DFT results

We ran r2SCAN's harmonic phonons on CaAl2C2 in P-3m1, trigonal and found that its band gap shift due to zero-point motion in a fixed cell, with phonons from r2SCAN is -130 meV and its vibrational correction to Eg at 300 K and fixed lattice constants from r2SCAN lattice dynamics is -146 meV.
When CaAs2O6 in P63/mcm is calculated with r2SCAN's harmonic phonons, the band gap shift due to zero-point motion in a fixed cell, with phonons from r2SCAN is -643 meV and the vibrational correction to Eg at 300 K and fixed lattice constants from r2SCAN lattice dynamics is -758 meV.